Computed values

trigonal intermetallic Ni<sub>2</sub>Al<sub>3</sub> [P-3m1], lanthanum diffusing by the vacancy mechanism, substituting for Al, as a complex with a vacant Al site by DFT-r2SCAN => q<sub>Bader</sub>(La) at the transition state 1.37 e, local magnetic moment on La in the transition state 0 Bohr magnetons, transition-state relaxation volume 7.9 Å^3, shortest La–Ni separation in the transition-state geometry 2.83 angstrom, shortest La–Al separation in the transition-state geometry 2.93 angstrom
orthorhombic dinickel silicide (Ni<sub>2</sub>Si) [Pnma], lanthanum substituting for nickel, lowest-energy inequivalent site by DFT-r2SCAN => La Bader charge 1.10 e, La magnetic moment 0 Bohr magnetons, relaxation volume 25.8 Å^3, minimum La-Ni distance 2.66 angstrom, minimum La-Si distance 2.73 angstrom
cubic nickel monoaluminide (NiAl) [Pm-3m], lanthanum diffusing by the vacancy mechanism, substituting for Al, as a complex with a vacant Al site by DFT-r2SCAN => QTAIM charge of La in the ground-state configuration 1.19 e, La magnetic moment in the lowest-energy configuration 0 Bohr magnetons, ground-state relaxation volume 12.6 Å^3, nearest lanthanum-nickel separation in the lowest-energy state 2.48 angstrom
interstitial La in amorphous CaMgSi<sub>2</sub>O<sub>6</sub>, defect charge +3, energetically preferred site of each cell, arithmetic mean over cells by DFT-r2SCAN (remark: a learned potential made the glass) => q<sub>Bader</sub>(La) 2.23 e, total magnetization 0.0 Bohr magnetons
hexagonal niobium diboride (NbB<sub>2</sub>) [P6/mmm], lanthanum substituting for niobium by DFT-r2SCAN => La Bader charge 1.17 e, La magnetic moment 0 Bohr magnetons, relaxation volume 13.2 Å^3, minimum La-B distance 2.55 angstrom, minimum La-Nb distance 3.14 angstrom
Ni3Si [Pm-3m], La on Ni's site by DFT-r2SCAN => La Bader charge 0.89 e, La magnetic moment 0 Bohr magnetons, relaxation volume 22.8 Å^3, minimum La-Ni distance 2.59 angstrom, minimum La-Si distance 2.81 angstrom
orthorhombic nickel monosilicide (NiSi) [Pnma], lanthanum diffusing by the vacancy mechanism, at a Si lattice site with a paired Si vacancy, cell axes ordered b < a < c by DFT-r2SCAN => QTAIM charge of La in the ground-state configuration 1.39 e, La magnetic moment in the lowest-energy configuration 0 Bohr magnetons, ground-state relaxation volume 12.1 Å^3, nearest lanthanum-nickel separation in the lowest-energy state 2.64 angstrom, nearest lanthanum-silicon separation in the lowest-energy state 2.87 angstrom